{"formula": "bare alpha-Al2O3 (0001)", "case": "surface O atom (bonded to 3 Al, and to Co of the adsorbate; 0.1 Å below the adsorbate-free surface's top heavy atom) beside the adsorbed product of the step CCTBA → CO* + C11H10Co2O5* (CCTBA dissociates at its Co-C bond), at a coverage of 0.73/nm²", "xc": "r²SCAN+rVV10", "remark": "the product may have lower forms", "smallest bond length d(O–Al) [angstrom]": 1.77, "largest bond length d(O–Al) [angstrom]": 1.96, "substrate–adsorbate bond distance d(O–Co) [angstrom]": 2.18}
{"formula": "Re-for-W substitution in amorphous Ni55W45", "case": "average over sites", "xc": "PBEsol on r²SCAN geometries", "remark": "not checked against measurements; a learned potential made the glass; only 1 site gave a value", "substitution energy relative to bulk Re and bulk W [eV]": -0.02}
{"formula": "amorphous In-Ga-Zn-O (In:Ga:Zn = 3:2:1)", "case": "H on metal at interstitial H (charge -1)", "xc": "DFT-r2SCAN", "remark": "such values missed their lab check, which had only other elements; a learned potential made the glass; some sites aren't minima in HSE06; some sites include a lasting rearrangement of the glass; most sites probably have a lower form", "absolute ²H quadrupole coupling constant C_Q, averaged over 32 sites [MHz]": 0.059, "minimum magnitude of the ²H quadrupolar coupling constant C_Q over 32 sites [MHz]": 0.037, "max abs(C_Q) for ²H over 32 sites [MHz]": 0.087, "²H C_Q magnitude std. dev. (1σ, 32 sites) [MHz]": 0.014, "²H NQCC magnitude abs(C_Q), averaged over the 3 sites where it is bonded to 1 In [MHz]": 0.053, "²H NQCC magnitude abs(C_Q), averaged over the 10 sites where it is bonded to 2 In [MHz]": 0.056}
{"formula": "α-quartz silicon(IV) oxide", "case": "(Li_i–C_O) defect complex, total spin moment of 0 μB in the +3 charge state and 1 μB in the +2 charge state", "xc": "DFT-r2SCAN", "remark": "the same atoms are lower as another defect; one charge is never the lowest (negative U); the pair isn't bound at some charges; an unsure charge correction; such barriers missed their lab check, and real ones can be far lower", "classical thermal barrier for hole capture from the 1D configuration-coordinate model, starting charge state +2 [eV]": 0.12, "Marcus hole-capture barrier, q = +2 [eV]": 0.12}